Simulation summary

crystal  symmetry  system  theory  remark  result  experiment
N(CH3)2 ligand loss, Hf(N(CH3)2)(NH2)* → Hf(NH2)* + N(CH3)2*, on the Hf/N-terminated (100) face of HfN  -  -  RPBE//rev-vdW-DF2  this method puts whole depositions too far uphill  ΔE_rxn (species adsorbed separately) 1.00 eV  -
intermediate of the gas-phase ligand exchange PtH(MeCp)(CH3)2 + AlH3 → PtH2(MeCp)(CH3) + AlH2(CH3)  -  total spin 0, having both the existing and the new bonds  ωB97X-D3(BJ)  -  Pt–C distance (bond broken in the reaction) 2.19 Å; MBO(Pt–C) for the bond broken during the reaction 0.55; Al–H distance (bond broken in the reaction) 1.75 Å; MBO(Al–H) for the bond broken during the reaction 0.45; d(Pt–H) for the bond formed by the reaction 1.72 Å; platinum-hydrogen bond order from Mayer analysis for the bond that the reaction forms 0.42  -
InP (indium phosphide)  -  Pd substitutional on In, spin state with total moment 3 μB for defect charge 0 and 2 μB for defect charge -1  HSE06  the spin is unsure; such values missed their lab check  Franck–Condon relaxation energy in charge state 0 after a vertical transition from charge state -1 0.17 eV; Huang–Rhys factor in charge state 0, starting from the geometry of charge state -1 12; effective vibrational energy ħΩ of the charge 0 state along the 0/-1 configuration coordinate 12 meV; Franck–Condon relaxation energy in charge state -1 after a vertical transition from charge state 0 0.17 eV; Huang–Rhys factor in charge state -1, starting from the geometry of charge state 0 12; effective vibrational energy ħΩ of the charge -1 state along the 0/-1 configuration coordinate 13 meV  -
Zn on Hf's site near the interface of amorphous HfO2 on amorphous InGaZn4O7  -  1.7 Å into the amorphous HfO2 from interface 1, at a site bonded to 7 O, Fermi level at the VBM of amorphous InGaZn4O7, against hcp Zn and hcp Hf  HISS  one site in one model; includes a wider rearrangement of the stack; a hybrid's energy for a metal is a doubtful reference; not checked against measurements  formation energy, charge state -1 12.00 eV  -
Ge (germanium)  -  substitutional S, minimum-energy configuration at every charge state  HSE06  -  (1+/0) charge transition level above the VBM 0.48 eV; pressure derivative of the (+1/0) level position above the valence-band maximum -18 meV/GPa; pressure coefficient of the (+1/0) transition level relative to the conduction band, as depth below the CBM 69 meV/GPa  Ge (Fd-3m): defect level below the conduction band = 0.3 eV (for S, donor (+/0), substitutional)
HfZrO4 (HZO)  Pc  S substitutional on O, O site, CN = 2 Hf + 2 Zr, ⟨d⟩ = 2.19 Å, M = 0 μB (q = +6) and 1 μB (q = +5)  r2SCAN  it has rearranged away from the named sites; one charge is never the lowest (negative U); an unsure charge correction; a lower structure may be missing; the host also self-traps holes; such energies were too low in their lab check  Franck-Condon photoionization energy for hole release from charge +6 3.59 eV  -
monoclinic hafnium oxide  -  defect pair of a Mg substitutional on Hf and a Sn substitutional on Hf, q = -1, S = 1/2, approximately C1 symmetry  HSE06  this charge is never the stable one  total spin-up minus spin-down population of the Hf atoms -0.02 electrons; total spin-up minus spin-down population of the Mg atoms 0.00 electrons; total spin-up minus spin-down population of the O atoms 1.02 electrons; total spin-up minus spin-down population of the Sn atoms -0.01 electrons  -
TiAl  P4/mmm  Ar migration by the interstitial mechanism  RPBE on rescaled r2SCAN geometries  not checked against measurements; run without spin, though r2SCAN would give the crystal moments; reaching this path from the most stable site may cost more  3D migration energy barrier Em without zero-point correction 1.10 eV; migration energy Em for three-dimensional diffusion including r2SCAN ZPE 1.08 eV  -
OsAl  Pm-3m  Ga migration by the vacancy mechanism, on Os's site, paired with a vacancy of Os  r2SCAN  -  QTAIM charge of Ga in the ground-state configuration -0.44 e; Ga magnetic moment in the lowest-energy configuration 0 μB; relaxation volume Ω_rel of the lowest-energy state 1.7 Å3; shortest Ga-Al distance in the lowest-energy state 2.64 Å; shortest Ga-Os distance in the lowest-energy state 2.81 Å  -
amorphous indium gallium zinc oxide with an atomic ratio of In:Ga:Zn = 2:3:1  -  Zn atom (bonded to 5 O; 3.64 Å from the defect) at an O vacancy (charge 0; the missing O was bonded to 3 In; nearest metals In at 1.8 Å, In at 2.0 Å, In at 2.5 Å, Zn at 3.4 Å and Ga at 3.5 Å)  LAK on r2SCAN geometries  such values missed their lab check; a learned potential made the glass  ⁶⁷Zn quadrupolar coupling constant C_Q 9.2 MHz  -
cleavage of the Hf–O bond by aqueous HF2⁻ in the Hf(OH)F2-OHf(OH)3 cluster model of HfO2  -  microsolvated by 3 extra waters, 1 mol/L etchant, metal binds the entering ligand first  ωB97M-V/SMD//B3LYP-D4  this method missed its lab check; the change with temperature is unreliable; the metal has fewer neighbors than in many solids, so may react far more easily than its film; the metal may hold too few waters; ωB97M-V's barriers on metals are below measured ones; forms with a further bridge, which can be much lower, were left out  largest free energy barrier at 80 °C measured from the reactants or any preceding minimum 59.8 kJ/mol; decadic logarithm of the Eyring–Polanyi rate per bond in s⁻¹ at 80 °C with etchant at 1 mol dm⁻³ 4.0  -
ceria (CeO2)  Fm-3m  interstitial Co, with the pure elements as reservoirs  r2SCAN with HSE06 band edges  a lower state may be missing; not checked against measurements  defect formation energy with EF halfway between the VBM and CBM 0.47 eV; energetically most favorable charge state, Fermi level halfway between VBM and CBM 2 e  -